First-principles data

rev-vdW-DF2 gives *ScBr3 + *AlI2 → *AlBrI2 + *ScBr2 on the mixed Al/Sc-terminated Al3Sc(111) surface (remark: the barrier may be too low, as DFT didn't follow the whole path) a Sc–Br distance in the transition state, breaking bond of 3.23 Å, a Br···Al distance in the TS geometry (bond making) of 2.60 Å, a ν‡ (magnitude of the imaginary frequency, fixed slab) of 32 1/cm, a net Bader charge of the adsorbate at the transition state of -0.98 e and a change in forward activation energy on including zero-point energy of -0.01 eV.